DFT results

Pd3Sc2Y [P4/mmm] by PET-OMAD-S (machine-learned potential) → enthalpy of formation -0.88 eV per atom
ZnAuZr2 [P4/mmm], neutral Au_Zn, 32 atoms per supercell, pure elements as reference by r2SCAN+SOC (remark: doubtful: it includes the strain energy of another functional's geometry) → E_f -0.47 eV
Hf2ZrNi [P4/mmm], Ti substituting for Hf, 1 in 16 by GGA-PBEsol → electronic DOS in a window of about ±0.4 eV centered on the Fermi energy 0.916 states/eV per atom
GaZr3N [Cmcm], C_N, sublattice concentration 1/6 by r2SCAN+D3(BJ) → substitution energy E_sub 2.02 eV
Y6Ge2SbSe3 [P-1], S substituting for Se (site 2 of 2), 1 in 12 by r²SCAN → cell parameter a 4.171 Å, lattice constant b 8.357 Å, unit cell dimension c 9.311 Å, average distance from the impurity site to the 6 nearest atoms 2.965 Å, change in cell volume per atom -0.410 %
TaSi2 [P3212], Pb_Si, sublattice concentration 1/18 by GGA-PBEsol → electronic DOS in a window of about ±0.4 eV centered on the Fermi energy 0.307 states/eV per atom
(001)-oriented Sn2MoO6 surface [P42/mnm], t_film = 19.4 Å by r²SCAN → average nearest-neighbour interatomic distance 1.984 Å, film thickness t from the outermost nuclear positions 17.95 Å, shortest nearest-neighbor distance 1.738 Å
FeZn26Se27 [F-43m] by r²SCAN → cell parameter a 17.00 Å
Fe4SrBaSe8 [P4/m] by r²SCAN (remark: not the ground state) → magnetic moment 0.86 μB/atom
(100)-oriented NiPt2W surface [I4/mmm], t_film = 3.8 Å by MACE-MPA-0 (machine-learned potential) → surface energy 2.13 J/m²
Zn4NiY [P-6m2], Li_Zn (6-fold site), sublattice concentration 1/24 by HSE06 → electronic DOS in a window of about ±0.4 eV centered on the Fermi energy 0.438 states/eV per atom
Bi2CuKS4 [P21], Ag_K, sublattice concentration 1/4 by PET-MAD-S 1.6 (machine-learned potential) → substitution energy E_sub 2.98 eV
Al5InSc6 [Immm], neutral V_Sc (next to 6 Al, 2 In and 6 Sc), 24-site supercell by mBEEF → electronic DOS in a window of about ±0.4 eV centered on the Fermi energy 0.547 states/eV per atom
Cu2Pt9W [P4/mmm], Co_Cu, sublattice concentration 1/8 by r2SCAN+rVV10 → electronic DOS in a window of about ±0.4 eV centered on the Fermi energy 0.845 states/eV per atom, spin polarization near E_F -2.02 %, highest spin moment of any atom 2.376 Bohr magnetons
ZrTi4VN6 [P1], neutral V-on-Ti antisite (site 2 of 4), 36-atom cell by vdW-DF-cx → electronic DOS in a window of about ±0.4 eV centered on the Fermi energy 0.429 states/eV per atom
Al4Cr, (101)-oriented film, ~12 Å thick ({215} of the parent tetragonal lattice) by GGA-PBEsol (remark: doubtful) → spin polarization near E_F -9.06 %